Calculated properties

With HISS + transition-state theory with a kT/h prefactor, we obtain for Si DB with Si_2O backbonding near the HfO2/Si(001) interface (0.6 Å into the Si from interface 2, the lower (001) face of Si against HfO2, total charge 0, reaction: among the atoms of Si• + HF, a step that breaks Hf-F and O-Hf and forms Si-F) (remark: one path at one site in one model; a more direct path may be much lower; the reactants have a lower arrangement; not checked against measurements) a log10 k_forward (s⁻¹) at 125 °C of 6.0 and a log10 k_forward (s⁻¹) at 400 °C of 9.0.